Simulation summary

Q: What does GGA-PBEsol give for a neutral Sb-on-Ni antisite (site 4 of 4) in Ni9Si2Sb (P4/mmm) (48-atom cell, from the pure elements)?
A: The formation energy is 3.00 eV.

Q: What does rMS-RPBEl give for the (100) face of LaNiCuAl₂ (P4/nmm, tetragonal) (10.6 Å slab) (remark: doubtful: it includes the strain energy of another functional's geometry)?
A: The specific surface energy is 1.29 J m-2.

Q: What does HISS give for a Hf(Zr) center in C15 ZrCo₂ (Fd3̄m, cubic) (substituted fraction x = 1/8)?
A: The electronic DOS in a window of about ±0.4 eV centered on the Fermi energy is 0.701 states/eV per atom.

Q: What does SevenNet-0 (machine-learned potential) give for a neutral V(O) center in SrHfO₃ (strontium hafnate) (R3̄c, rhombohedral) (30 atoms per supercell, pure elements as reference)?
A: The formation energy is 7.19 eV.

Task: estimate the GGA-PBEsol result for Ag2Al2S3O (C2).
Answer: effective mass of electrons 0.28 m_0

Task: estimate the MACE-MPA-0+D3(BJ) (machine-learned potential) result for Ca₄Bi₂AsPO₁₂ (Cm, monoclinic).
Answer: K0 72 GPa

Q: What does r²SCAN+rVV10 give for a Ga(Zn) center (site 1 of 2) in Cd₃ZnS₄ (P3m1, trigonal) (substituted fraction x = 1/6) (remark: doubtful: it includes the strain energy of another functional's geometry)?
A: The substitutional energy is 1.42 eV.

Task: estimate the GGA-PBEsol result for NbCoP (Pnma, orthorhombic).
Answer: mean atomic volume 12.4 Å³ per atom

Q: What does HSE06@PBE give for the (010) surface of Cd5S3Se2 (Cm) (4.2 Å film)?
A: The E_vac − E_CBM is 3.61 eV.

Task: estimate the r²SCAN+D4 result for Cs2Ga2As2O (C2/m).
Answer: effective mass of electrons 0.30 m_0

Task: estimate the vdW-DF-cx result for WTe₂ (tungsten telluride) (P6̄m2, hexagonal) (remark: doubtful).
Answer: hole effective mass (harmonic mean over directions) 1.474 m_0

Q: What does HSE06 hybrid DFT give for a Hg(Ga) center (site 1 of 5) in Ga₅AlP₃As₃ (P3m1, trigonal) (substituted fraction x = 1/15)?
A: The calculated largest energy gap near the Fermi level is 1.118 eV and the calculated HOMO-LUMO energy gap ΔEHL is 0.000 eV.